Calculated properties

Q: What does DFT-PBEsol give for rutile TiO2 with 1 Ti replaced by Hf in a supercell of 8 formula units ((101)-oriented film fully strained on IrO2, P-1 symmetry, axes of the ideal rutile cell) (remark: the same calculation in r2SCAN+rVV10 missed its lab check; for one orientation of the dopants; r2SCAN+rVV10 missed a lab check of how strain shifts anatase's soft mode; undoped rutile TiO2 comes out much too soft)?
A: The polar soft-mode frequency ωSM along a is 45 cm⁻¹, the soft-mode frequency (E ∥ b) is 45 cm⁻¹, the frequency of the soft mode polarized along c is 45 cm⁻¹, the soft-mode fraction of the ionic dielectric constant along a is 0.48, the ratio of the soft-mode dielectric strength to the ionic permittivity along b is 0.32 and the soft-mode fraction of the ionic dielectric constant along c is 0.34.